- Ba/W co-doped orthorhombic Pbcn Hf₀.₅Zr₀.₅O₂ with 6.25% Ba and 6.25% W on the cation sites, zero stress, one Hf₁₄Zr₁₄Ba₂W₂O₆₄ special quasirandom structure (SQS): r2SCAN+rVV10 volume/cation 36.52 Å³